Computed values

Task: estimate the r²SCAN result for RhZr4Si (P4/mcc, tetragonal).
Answer: average volume per atom 20 A^3/atom

Q: What does r²SCAN give for In4AgBa (Cmcm, orthorhombic)?
A: The average volume per atom is 27 A^3/atom.

Q: What does r2SCAN+rVV10 give for PaH3F9 (Cc, monoclinic)?
A: The average volume per atom is 14 A^3/atom.

Task: estimate the r2SCAN+rVV10 result for C13H12CrO5 (P-1, triclinic).
Answer: average volume per atom 9 A^3/atom

Q: What does r²SCAN give for AgRhCa6Sr2 (Fm-3m, cubic)?
A: The average volume per atom is 39 A^3/atom.

Q: What does r²SCAN give for Pd4NiFe (Cmmm, orthorhombic)?
A: The average volume per atom is 14 A^3/atom.

Task: estimate the r²SCAN result for TcCaF6 (P312, trigonal).
Answer: average volume per atom 15 A^3/atom

Q: What does r2SCAN+rVV10 give for Na2CeCdSe4 (P2/m)?
A: The average volume per atom is 25 A^3/atom.

Q: What does r²SCAN give for Pt3Cd2O8 (R-3m, rhombohedral)?
A: The average volume per atom is 13 A^3/atom.

Task: estimate the r²SCAN result for V4Cu3Te8 (R3m, rhombohedral).
Answer: average volume per atom 24 A^3/atom

Q: What does r²SCAN give for In3Sc5Sr (P63/mcm, hexagonal)?
A: The average volume per atom is 25 A^3/atom.

Task: estimate the r²SCAN result for PbRb2P2O7 (C2/c, monoclinic).
Answer: average volume per atom 16 A^3/atom